Calculated properties

Q: What does rVV10 give for the (101) surface of SrNi2As2 in I4/mmm (11.6 Å film) (remark: doubtful: it includes the strain energy of another functional's geometry)?
A: The surface formation energy is 0.84 J/m².

Task: estimate the DFT (PBEsol) result for ordered ZnSe0.5Te0.5(11-20) surface in P3m1, No. 156 (thickness t = 4.1 Å).
Answer: surface formation energy 0.26 J/m²

Q: What does PET-OMat-S (machine-learned potential) give for L12 MnNi3(111) surface (thickness t = 6.1 Å)?
A: The surface formation energy is 2.06 J/m².

Q: What does DFT-LDA give for TaNbAsP(010) surface in Imm2, No. 44 (thickness t = 3.4 Å) (remark: doubtful: it includes the strain energy of another functional's geometry)?
A: The surface formation energy is 2.22 J/m².

Q: What does PET-MAD-S 1.6 (machine-learned potential) give for WMo2(001) surface in Fmmm, No. 69 (thickness t = 20.0 Å)?
A: The surface formation energy is 2.97 J/m².

Q: What does PET-OMat-S (machine-learned potential) give for ScMn2 Laves phase(10-10) surface (thickness t = 8.4 Å)?
A: The surface formation energy is 1.76 J/m².

Task: estimate the PET-OMat-S (machine-learned potential) result for ordered Sc0.5In0.5N(100) surface in C2/m, No. 12 (thickness t = 20.4 Å).
Answer: surface formation energy 0.83 J/m²

Task: estimate the DFT (PBEsol) result for BaAg2S2(10-11) surface in P-3m1, No. 164 (thickness t = 13.5 Å) (remark: doubtful: it includes the strain energy of another functional's geometry).
Answer: surface formation energy 0.61 J/m²

Task: estimate the DFT (PBE) result for SiC(010) surface in Cm, No. 8 (thickness t = 5.6 Å).
Answer: surface formation energy 1.36 J/m²
As measured, SiC (phase not stated) has a mean surface energy of 2.8 J/m² (ceramic).

Task: estimate the MACE-MPA-0 (machine-learned potential) result for Hf3AlN(110) surface in Cmcm, No. 63 (thickness t = 12.6 Å).
Answer: surface formation energy 2.04 J/m²

Q: What does r2SCAN meta-GGA give for MgTe(10-10) surface in P6_3mc, No. 186 (thickness t = 12.0 Å) (remark: doubtful: it includes the strain energy of another functional's geometry)?
A: The surface formation energy is 0.44 J/m².

Task: estimate the DFT (PBEsol) result for beta-Nb2N(10-10) surface in P-31m, No. 162 (thickness t = 4.6 Å).
Answer: surface formation energy 2.88 J/m²

Q: What does DFT (PBEsol) give for CaAu2Cd(110) surface in Fm-3m, No. 225 (thickness t = 7.3 Å)?
A: The surface formation energy is 0.73 J/m².

Task: estimate the r2SCAN+rVV10 result for Hf2ZrC3(10-10) surface in P-3m1, No. 164 (thickness t = 11.3 Å) (remark: doubtful: it includes the strain energy of another functional's geometry).
Answer: surface formation energy 4.51 J/m²

Q: What does r2SCAN meta-GGA give for antifluorite Li2S(110) surface in Fm-3m, No. 225 (thickness t = 8.1 Å)?
A: The surface formation energy is 0.58 J/m².

Task: estimate the DFT (PBEsol) result for RuCuBC(010) surface in Amm2, No. 38 (thickness t = 3.5 Å).
Answer: surface formation energy 1.96 J/m²

Q: What does AM05 give for body-centered cubic Au(110) surface (thickness t = 9.3 Å) (remark: doubtful: it includes the strain energy of another functional's geometry)?
A: The surface formation energy is 1.06 J/m².
Measurements on Au (Fm-3m) find a mean surface energy of 1.35 J/m² (solid-vapor).

Task: estimate the MACE-MPA-0 (machine-learned potential) result for CuZn(10-10) surface in R-3m, No. 166 (thickness t = 5.3 Å).
Answer: surface formation energy 1.01 J/m²

Q: What does MEAM (force field) give for L11 CoPt(11-20) surface in R-3m, No. 166 (thickness t = 9.3 Å)?
A: The surface formation energy is 2.30 J/m².

Task: estimate the MACE-MPA-0 (machine-learned potential) result for TiGeSi(001) surface in C2/c, No. 15 (thickness t = 6.5 Å).
Answer: surface formation energy 1.48 J/m²

Task: estimate the DFT (PBEsol) result for half-Heusler LiInSn(110) surface in F-43m, No. 216 (thickness t = 4.7 Å).
Answer: surface formation energy 0.49 J/m²

Q: What does DFT (PBEsol) give for the (010) surface of MgCd3O4 in Amm2 (13.0 Å film)?
A: The surface formation energy is 0.78 J/m².

Task: estimate the PW91 result for BaHg(110) surface in Pm-3m, No. 221 (thickness t = 14.4 Å) (remark: doubtful: it includes the strain energy of another functional's geometry).
Answer: surface formation energy 0.41 J/m²

Q: What does PET-MAD-S 1.6 (machine-learned potential) give for Ga2NAs(110) surface in C2/m, No. 12 (thickness t = 3.4 Å)?
A: The surface formation energy is 0.64 J/m².

Q: What does DFT (PBE) give for ordered W0.5Mo0.5Si2(010) surface in Cmmm, No. 65 (thickness t = 15.7 Å)?
A: The surface formation energy is 2.40 J/m².

Task: estimate the r2SCAN meta-GGA result for α-Ti(0001) surface (thickness t = 11.5 Å) (remark: doubtful: it includes the strain energy of another functional's geometry).
Answer: surface formation energy 2.22 J/m²
In experiments on Ti (P63/mmc), the mean surface energy is 1.7 J/m².

Task: estimate the DFT (PBEsol) result for MnFeCo(100) surface in Fmm2, No. 42 (thickness t = 5.5 Å) (remark: doubtful).
Answer: surface formation energy 2.73 J/m²

Q: What does PET-OMAD-S (machine-learned potential) give for the (100) surface of Bi2O2Se in I4/mmm (3.9 Å film)?
A: The surface formation energy is 0.43 J/m².

Task: estimate the PET-OMat-S (machine-learned potential) result for cotunnite-type BaCl2(001) surface (thickness t = 9.4 Å).
Answer: surface formation energy 0.19 J/m²

Task: estimate the DFT (PBE) result for E-phase TiNiSi(001) surface (thickness t = 7.0 Å).
Answer: surface formation energy 2.57 J/m²

Task: estimate the r2SCAN meta-GGA result for CoAl3(11-20) surface in R-3m, No. 166 (thickness t = 7.0 Å) (remark: doubtful: it includes the strain energy of another functional's geometry).
Answer: surface formation energy 1.47 J/m²

Task: estimate the DFT (PBE) result for the (0001) surface plane of ecandrewsite (ZnTiO3) (thickness t = 9.4 Å).
Answer: surface formation energy 0.48 J/m²